First-principles data

Q: What does GLLB-SC give for CaInAlSe4 in I-4 (biaxial ε∥ = +1%, (100) plane) (remark: doubtful)?
A: The mh* (harmonic average over directions) is 1.510 m_0.